Simulation summary

With r2SCAN+rVV10, we obtain for BaZnAs2 (I4/mmm, tetragonal) a colour CIELAB (L*) of 55, a colour CIELAB (a*) of 1, a colour CIELAB (b*) of -11 and a colour CIELAB (C*) of 11.
With r²SCAN, we obtain for Ca4SnSb (P4/mmm, tetragonal) a colour CIELAB (L*) of 64, a colour CIELAB (a*) of -2, a colour CIELAB (b*) of -2 and a colour CIELAB (C*) of 3.
With r²SCAN, we obtain for TiFeCo2 (P4/mmm, tetragonal) a colour CIELAB (L*) of 79, a colour CIELAB (a*) of 0.00, a colour CIELAB (b*) of 0.00 and a colour CIELAB (C*) of 0.00.
Calculations on MgHfAs2 (R-3m) with r²SCAN yield a colour CIELAB (L*) of 73, a colour CIELAB (a*) of 5, a colour CIELAB (b*) of 20 and a colour CIELAB (C*) of 21.
With r²SCAN, we obtain for Nb2RhTe4 (C2/m, monoclinic) a colour CIELAB (L*) of 73, a colour CIELAB (a*) of -1, a colour CIELAB (b*) of -2 and a colour CIELAB (C*) of 2.
Calculations on Ca2IrC (P4/mmm) with r²SCAN yield a colour CIELAB (L*) of 67, a colour CIELAB (a*) of 0.00, a colour CIELAB (b*) of 7 and a colour CIELAB (C*) of 7.
With r²SCAN, we obtain for TaNb2W (P4/mmm) a colour CIELAB (L*) of 78, a colour CIELAB (a*) of 1, a colour CIELAB (b*) of 0.00 and a colour CIELAB (C*) of 1.
With r²SCAN, we obtain for ZrRhCuSn (F-43m, cubic) a colour CIELAB (L*) of 75, a colour CIELAB (a*) of -2, a colour CIELAB (b*) of 0.00 and a colour CIELAB (C*) of 2.
With r²SCAN, we obtain for AuTi4N3 (P63/mmc, hexagonal) a colour CIELAB (L*) of 83, a colour CIELAB (a*) of 0.00, a colour CIELAB (b*) of 9 and a colour CIELAB (C*) of 9.
With r²SCAN, we obtain for CaRh6In5 (Cmmm, orthorhombic) a colour CIELAB (L*) of 77, a colour CIELAB (a*) of 0.00, a colour CIELAB (b*) of 4 and a colour CIELAB (C*) of 4.
With r²SCAN, we obtain for Ag8ZnAl2 (C2/m) a colour CIELAB (L*) of 87, a colour CIELAB (a*) of 4, a colour CIELAB (b*) of 5 and a colour CIELAB (C*) of 7.
With r²SCAN, we obtain for Gd2Co2Al (Immm, orthorhombic) a colour CIELAB (L*) of 79, a colour CIELAB (a*) of 0.00, a colour CIELAB (b*) of 2 and a colour CIELAB (C*) of 2.
With r2SCAN+rVV10, we obtain for Ca2In2Bi3 (C2/m, monoclinic) a colour CIELAB (L*) of 78, a colour CIELAB (a*) of -3, a colour CIELAB (b*) of -4 and a colour CIELAB (C*) of 5.
Calculations on TaRhIr2 (P4/mmm) with r²SCAN yield a colour CIELAB (L*) of 81, a colour CIELAB (a*) of -3, a colour CIELAB (b*) of -2 and a colour CIELAB (C*) of 3.
With r²SCAN, we obtain for GaTi8N4 (I4/m, tetragonal) a colour CIELAB (L*) of 76, a colour CIELAB (a*) of 1, a colour CIELAB (b*) of 2 and a colour CIELAB (C*) of 2.
Calculations on La5Co2B6 (R-3m, rhombohedral) with r²SCAN yield a colour CIELAB (L*) of 80, a colour CIELAB (a*) of 1, a colour CIELAB (b*) of -1 and a colour CIELAB (C*) of 2.